Computed values

HISS run on Ga3≡N• dangling bond near the HfO2/GaN(0001) interface, 1.3 Å inside GaN from interface 2, HfO2/GaN on the (000-1) N face (remark: one site in one model; shallow levels aren't counted; the defect moves or rebonds away from this site) finished: stable charge with the Fermi level at the VBM of GaN = 1 e, stable charge with the Fermi level at the CBM of GaN = -1 e
TASK run on H interstitial defect near the Al2O3–GaN(0001) interface, z = 5.1 Å into the a-Al2O3 from interface 1, GaN Ga face (0001) against amorphous Al2O3, coordination 1 O (q = +1) and 1 Al (q = -1) (remark: one site in one model; shallow levels aren't counted; includes a wider rearrangement of the stack) finished: stable charge with the Fermi level at the VBM of GaN = 1 e, stable charge with the Fermi level at the CBM of GaN = -1 e